Computed values

At the DFT (r2SCAN) level, beryllium interstitial migration in ZrN (Fm-3m) shows a Bader charge on Be at the saddle point of 1.52 e, a local magnetic moment on Be in the transition state of 0 Bohr magnetons, a saddle-point relaxation volume of 10.4 Å^3 and a nearest beryllium-nitrogen distance at the transition state of 1.56 Å.

At the DFT (r2SCAN) level, Be migration by the vacancy mechanism in TaC (Fm-3m) (on Ta's site, paired with a vacancy of Ta) shows a Bader charge on Be at the saddle point of 1.67 e, a local magnetic moment on Be in the transition state of 0 Bohr magnetons, a saddle-point relaxation volume of 1.6 Å^3 and a nearest beryllium-carbon distance at the transition state of 1.80 Å.

According to DFT (r2SCAN), cleavage through a sheet of Be on Ir sites in the (111) plane of Ir (Fm-3m) (3.91 Be atoms/nm² (1 per 4 primitive surface cells), charge-neutral supercell, cleaved between atomic layers 2.22 Å apart, Be on the relaxed cleavage surface) has a Bader charge on Be of 1.54 e, a shortest beryllium-iridium distance of 2.493 Å and a height of beryllium relative to the outermost substrate atom of -0.16 Å.

According to DFT (r2SCAN), beryllium diffusing by the vacancy mechanism in MoC (P-6m2) (occupying the Mo lattice site, associated with a missing Mo atom) has a Bader charge on Be at the saddle point of 1.64 e, a local magnetic moment on Be in the transition state of 0 Bohr magnetons, a saddle-point relaxation volume of -1.4 Å^3, a nearest beryllium-carbon distance at the transition state of 1.94 Å and a nearest beryllium-molybdenum distance at the transition state of 2.50 Å.

At the DFT (r2SCAN) level, a substitutional beryllium impurity at the vanadium site (Be_V) in VN (P-6m2) (remark: a structure wasn't relaxed in its final electronic state) shows a Bader charge on Be of 1.71 e, a μ(Be) of 0.02 Bohr magnetons, an Ω_rel of -0.6 Å^3, a shortest beryllium-nitrogen distance of 1.79 Å and a shortest beryllium-vanadium distance of 2.25 Å.

According to DFT (r2SCAN), the beryllium–vacancy complex (Be_B–v_N) in cubic BN (charge +2, atom: Be with 3 N at 1.57 to 1.58 Å, part of the defect) has a ground-state partial charge on beryllium from Bader analysis of 1.66 e.

According to DFT (r2SCAN), Be on Pt's site at the intrinsic stacking fault on (111) in Pt (Fm-3m) has a beryllium Bader net charge at the nearest site to the fault plane of 1.62 e, a nearest-neighbour distance of Be at the site closest to the fault plane of 2.563 Å, a Bader charge of Be far from the fault of 1.63 e, a distance between Be and its closest neighboring atom, far from the fault of 2.703 Å and a ΔV_rel at a site remote from the fault plane of -5.1 Å^3.

According to DFT (r2SCAN), the beryllium–oxygen complex (Be_Al–O_As) in AlAs (charge 0, atom: Be with 3 As at 2.21 Å, part of the defect) has a ground-state partial charge on beryllium from Bader analysis of 1.54 e.

According to DFT (r2SCAN), Be on Al's site in Ni2Al3 (P-3m1) (the lowest of the inequivalent sites) has a Bader charge on Be of 1.45 e, a μ(Be) of 0 Bohr magnetons, an Ω_rel of -5.4 Å^3, a shortest beryllium-nickel distance of 2.36 Å and a shortest beryllium-aluminum distance of 2.84 Å.

At the DFT (r2SCAN) level, an extra Be atom in porous organosilicate glass (SiCOH) with two methyl groups to three Si (charge 0, mean over cells' lowest sites) (remark: the glass is a bond-switching model) shows a Bader charge on the Be atom of 1.75 e and a total magnetic moment of 0.0 Bohr magnetons.

At the DFT (r2SCAN) level, a substitutional beryllium dopant (Be_Nb) in Nb (Im-3m) shows a Bader charge on Be of -0.13 e, a μ(Be) of 0 Bohr magnetons, an Ω_rel of -7.2 Å^3 and a shortest beryllium-niobium distance of 2.81 Å.

According to DFT (r2SCAN), an interstitial beryllium atom (Be_i) in MoSi2 (I4/mmm) has a Bader charge on Be of 1.35 e, a μ(Be) of 0 Bohr magnetons, an Ω_rel of 9.3 Å^3, a shortest beryllium-silicon distance of 2.02 Å and a shortest beryllium-molybdenum distance of 2.50 Å.

At the r2SCAN (VASP) level, Be on B's site at the coherent twin boundary on (111) in BP (F-43m) (rotational twin, charge state -1) shows a beryllium Bader net charge at the nearest site to the fault plane of 1.5 e, a minimum Be–P separation for the site nearest the fault plane of 2.038 Å, an off-center displacement of Be at the site closest to the fault plane of 0.00 Å, a Bader charge of Be far from the fault of 1.5 e, a distance from Be to its nearest P neighbor in the bulk-like region far from the fault of 2.037 Å and a distance of the Be atom from its ideal site in the bulk-like region far from the fault of 0.00 Å.